| crystal | symmetry | system | functional | magnetization M [μB/atom] |
|---|---|---|---|---|
| CuCo | P63/mmc, hexagonal | +1.5% biaxial (0001) strain at constant perpendicular cell length | AM05 | 0.77 |
| NiCoRuTi | F-43m, cubic | - | PBE+rVV10L | 0.67 |
| ReWS4 | P-6m2, hexagonal | - | PBE | 0.10 |
| Al2NiTi | I4/mmm, tetragonal | - | r2SCAN | 0.49 |